## monoclinic ZrO$_2$ (P2$_1$/c, no. 14), pair made of a lanthanum-for-zirconium substitution and a nitrogen-for-oxygen substitution (LaZr–NO), charge +1, spin 1/2, on the O site with 3 Zr at a mean 2.09 Å, about C1 symmetry, nucleus: O with 1 N at 1.38 Å and 3 Zr at 2.29 to 2.33 Å, 1.38 Å from the atom with the most spin
hybrid DFT (HSE06) results
net p spin on the atom (in its PAW sphere): 0.094 electrons

## Ga1 N1, pair made of a manganese-for-gallium substitution and a zinc-for-gallium substitution (MnGa–ZnGa), charge +1, spin 1, about Cs symmetry, nucleus: N with 1 Mn at 1.75 Å, 2 Ga at 2.02 Å and 1 Zn at 2.18 Å, 1.75 Å from the atom with the most spin
hybrid DFT (HSE06) results
net p spin on the atom (in its PAW sphere): -0.063 electrons

## monoclinic HfO2 (P21/c), In on Hf's site next to Ti on Hf's site, charge 0, spin 1/2, about C1 symmetry, nucleus: O with 3 Hf at 2.14 to 2.22 Å and 1 Ti at 2.27 Å, 2.85 Å from the atom with the most spin
hybrid DFT (HSE06) results
remark: a lower, rearranged state exists
net p spin on the atom (in its PAW sphere): 0.015 electrons